First-principles data

Calculations on the reaction TiCpCl3* + Al(CH3)2Cl* → TiCpCl2* + Al(CH3)2Cl2* on Al-terminated Al3Ti(110) with RPBE//rev-vdW-DF2 (remark: this method puts whole depositions too far uphill; an adsorbate has partly split) yield an energy of reaction with all species adsorbed separately of -0.81 eV.

With r2SCAN+rVV10, we obtain for acetone adsorbed on bare α-MoO3(010) (non-dissociative adsorption, θ = 0.77 nm⁻²) an electronic adsorption energy ΔE_ads, exothermic negative of -0.56 eV.

With B2GP-PLYP-D3(BJ)//ωB97X-D3(BJ), we obtain for gaseous PH (name: phosphorus monohydride) (remark: not checked against measurements) a vertical IP of 10.06 eV, an AIE of 10.06 eV, a vertical electron affinity of 0.89 eV, an EA_ad of 0.90 eV and an anion vertical detachment energy of 0.90 eV.

Calculations on CH3COH(ads) on Rh(111) with r2SCAN+rVV10//rev-vdW-DF2 (remark: the same calculation in rev-vdW-DF2 missed its lab check; the slab's lower magnetic state isn't used) yield a formation energy (gas-phase references: CH4, H2O, H2) of 1.61 eV.

Calculations on the first intermediate in the aqueous cleavage of the Si-N bond of Si(NH2)3-NHSiH3 (a cluster model of silicon nitride) by water (helped by acetic acid) (3 further explicit waters, etchant at 1 mol/L, associative path; at this point: adduct) with ωB97M-V/SMD//B3LYP-D4 yield a Wiberg bond index of the Si–N bond to the leaving group of 0.72, an IAO charge on the central Si atom of 1.71 e, an IAO atomic charge on the departing N atom of -1.17 e and a Wiberg bond order of the new Si–O bond of 0.43.

With optB88-vdW//rev-vdW-DF2, we obtain for Si(CH3)3(OH) adsorbed on Mo(110) (remark: the same calculation in rev-vdW-DF2 missed its lab check) an adsorbate binding energy (negative = attractive) of -1.09 eV and a formation energy with CH4(g), SiH4(g), H2O(g) and H2(g) as reference species of -1.30 eV.

Calculations on a Ga atom (bonded to 6 O; 3.36 Å from the defect) at an O vacancy holding two H (charge +2; as one H on metal and a hydroxyl; the missing O was bonded to 1 In and 3 Ga; nearest metals Ga at 1.9 Å, Ga at 2.2 Å, Ga at 2.3 Å, In at 2.5 Å and Ga at 3.6 Å) in amorphous In-Ga oxide (In:Ga = 1:5) with r²SCAN (remark: not checked against measurements; a learned potential made the glass; without the cell's charged background, about 0.2 eV higher per unit of positive charge; with the core hole its sign may differ) yield an initial-state chemical shift of the Ga 1s binding energy from its mean in the defect-free film of -0.25 eV and a Ga 1s binding energy shift in the initial-state approximation, relative to the same atom without the defect of 0.14 eV.

With r²SCAN, we obtain for B_Si-Ga_Si in elemental silicon (charge 0, C3v symmetry, atom: the defect's B, with 3 Si and 1 Ga as neighbours) (remark: the structure may be metastable in r2SCAN; the ground state's spin is unsure; the structure changed as it relaxed; a nearby empty level may soften the modes too much) an Einstein frequency along the stiffest axis (all other atoms fixed) of 601 1/cm, a second-highest vibrational wavenumber from the single-atom partial Hessian (all other atoms frozen) of 574 1/cm and a single-atom vibrational frequency in the softest direction with all other atoms frozen of 373 1/cm.

With ωB97M-V//ωB97X-D3(BJ), we obtain for the gas-phase dissociative ionization e⁻ + In(OEt) → In + OEt⁺ (rearranged) + 2 e⁻ (remark: not checked against measurements) a thermochemical onset at 0 K of 9.61 eV.

Calculations on Hf0.5Zr0.5O2 in the tetragonal P42/nmc structure with La replacing 12.5% of the cations, charge-balanced by vacancies on 3.12% of the O sites (film constrained in plane to the (001) net of the polar phase, biaxially strained by 0%, own lowest-energy orientation, alloy modeled by one Hf14Zr14La4O62 SQS) with GGA-PBEsol (remark: the same calculation in r2SCAN+rVV10 missed its lab check; the tetragonal cell is distorted, and is tetragonal only on average) yield a direction-averaged clamped-strain static permittivity of 31.4, a static κ normal to the film at fixed strain, in-plane fourfold axis of 32.3, a smallest principal value of εr^S (static) of 28.8, a median principal value of the static relative permittivity tensor, constant strain of 32.4 and a highest principal static k value at fixed strain of 32.9.

With RPBE//r2SCAN+rVV10, we obtain for rearranged OH-terminated amorphous SiO2 after adsorption of 4.1 HF/nm² (1.45 nm² surface cell) (remark: a rebuilt layer, which a real surface needn't reach; one patch of a glass that a learned potential made) a ΔE_vac vs. the unmodified surface (referenced to the potential deep in the slab) of 0.24 eV.

With a collision-limit estimate on ωB97M(2)//PBE0-D3(BJ), we obtain for the gas-phase reaction Sb(NCO)3 → Sb(NCO)2 + NCO (remark: not checked against measurements) a log10 of the upper limit to the high-pressure-limit rate constant (s⁻¹) at 200 °C of -19.0, a log10 of the upper limit to the high-pressure-limit rate constant (s⁻¹) at 300 °C of -12.5 and a log10 of the upper limit to the high-pressure-limit rate constant (s⁻¹) at 400 °C of -7.9.